Computed values

r2SCAN gives InCu4Y (space group F-43m) a volume of 15.4 Å³/atom.

r2SCAN predicts that MnCoAl2 (space group I4/mmm) has an elastic shear modulus of 83 GPa and a Young's modulus of elasticity of 208 GPa.

r2SCAN predicts that TaSc2LiN4 (space group Pbca) has a volumetric mass density of 6.23 g/cm³ and an E_coh per atom of 6.29 eV per atom.

r2SCAN gives Ga3LaO3 (space group P1) an enthalpy of formation of -1.88 eV per atom.

r2SCAN predicts that CuFe2Ge (space group P4/mmm) (remark: the magnetic order is undecided) has a magnetic moment of 1.30 Bohr magnetons per atom.

r2SCAN predicts that Si10B11 (space group P-1) (no spin) has an enthalpy of formation of 0.06 eV per atom.

r2SCAN gives AlN (space group Pm-3n) an enthalpy of formation of -1.50 eV per atom. As measured, AlN (P63mc) has a formation enthalpy of -318 kJ/mol, or -1.648 eV/atom (298.15 K).

the RPA on formation and cohesion (on r2SCAN's orbitals) predicts that Sc2TiIr5B2 (space group P4/mbm) (remark: from hcp Ti) has an ACFDT-RPA formation energy of -0.92 eV per atom.